Computed values

## β-trisilicon tetranitride (space group P6_3/m), interstitial H atom adjacent to an interstitial O atom, charge +1, C1 symmetry, atom: the defect's O, with 1 H and 1 N as neighbours
r2SCAN results
∠H–O–N: 104 deg